compound & space group & method & volume per atom [Å3/atom] \\
\hline
ordered W$_{0.5}$Mo$_{0.5}$SSe & P2/m & HSE06+D3 & 19 \\
SrAl2Ge2O8 & P-3 & r2SCAN & 15 \\